First-principles data

r2SCAN-D4/SMD//B3LYP-D4 predicts that the aqueous cleavage of the Si-N bond of Si(NH2)3-NHSiH3 (a cluster model of silicon nitride) by OH⁻ (3 further explicit waters, etchant at 1 mol/L, associative path) (remark: this method missed its lab check; ωB97M-V's Si-N barriers are far below those from measured etch rates) has an activation free energy at 25 °C (largest rise from the reactants or any earlier minimum) of 61.2 kJ mol⁻¹ and a log10 of the pseudo-first-order Eyring rate constant per bond in s⁻¹ at 25 °C and 1 mol/L etchant of 2.1. DFT (r2SCAN) predicts that a Zn atom (bonded to 5 O; 3.26 Å from the defect) at an O vacancy holding one H (charge +1; as H on metal; the missing O was bonded to 1 In, 1 Ga and 2 Zn; nearest metals Ga at 2.0 Å, Zn at 2.2 Å, Zn at 2.4 Å, In at 3.0 Å and Ga at 3.1 Å) in glassy InGaZnO4 (remark: not checked against measurements; a learned potential made the glass; without the cell's charged background, about 0.2 eV higher per unit of positive charge; with the core hole its sign may differ) has a Zn 1s binding energy shift in the initial-state approximation, relative to the Zn mean in the pristine film of -0.69 eV and an initial-state zinc 1s core-electron binding energy minus that of the same atom without the defect of -0.24 eV. HSE06-D3(BJ)//r2SCAN+rVV10 predicts that bis(cyclopentadienyl)dihydridomolybdenum adsorbed on Cu2O(100) surface bearing 5.6 bridging OH groups per nm², representing the native oxide of copper (A = 1.43 nm² per cell) (remark: not checked against measurements) has an adsorption energy of the intact molecule, negative when bound of -1.18 eV. r2SCAN+rVV10 gives a free-standing (010) slab of monoclinic (P21/c) ZrO2 with 6 cation layers (2 substitutional (NH)_O per 27 Å² of each surface) (remark: not checked against measurements) an avg. bond length (cation layer no. 1 from the surface, top/bottom avg.) of 2.125 angstrom, an avg. bond length (cation layer no. 2 from the surface, top/bottom avg.) of 2.163 angstrom and an avg. bond length (cation layer no. 3 from the surface, top/bottom avg.) of 2.140 angstrom. ωB97M-V/SMD//B3LYP-D4 with 12 explicit outer waters and a learned potential's vibrations predicts that the aqueous conversion of [MnCl2(OH)(H2O)2]⁻ (trigonal bipyramidal, sextet) to [MnCl2(OH)(H2O)]⁻ (tetrahedral, sextet) (stoichiometry completed with H₂O(l)) (remark: not checked against measurements; unsure by about 10 kJ/mol) has a standard free energy change ΔG° at 25 °C of 15.0 kJ mol⁻¹. DFT (r2SCAN) gives an O atom (neighbours Ga at 1.83 Å (which has 4 O), Zn at 1.99 Å (4 O), In at 2.18 Å (6 O)) in amorphous indium gallium zinc oxide with an atomic ratio of In:Ga:Zn = 2:2:1 (defect-free, melt-quenched sample 8) (remark: not checked against measurements; a learned potential made the glass) an O 1s binding energy shift in the initial-state approximation, relative to the O mean in the pristine film of -0.63 eV. DFT (PBEsol) predicts that tetragonal Zr2Ag (space group I4/mmm) (r2SCAN-relaxed structure) has an average Fermi velocity of 4.89 ×10⁵ m/s. DFT (r2SCAN) predicts that fluorine at the oxygen position in alpha-quartz silica (space group P3_221) (charge +1, C1 symmetry, atom: the defect's F, with 2 Si as neighbours) has a largest eigenvalue of the on-site force-constant matrix (all other atoms held fixed) of 20.7 eV/Å², a middle eigenvalue of the on-site force-constant matrix with all other atoms held fixed of 7.50 eV/Å² and a minimum principal value of the onsite force-constant tensor Φii (all other atoms clamped) of 4.28 eV/Å².